| Compound | Space group | Case | Functional | Remark | VBM depth below vacuum [eV] |
|---|---|---|---|---|---|
| Mo2STe3 | Pmc2_1, orthorhombic | isolated sheet, 2 layers | HSE06@PBE | doubtful | 4.46 |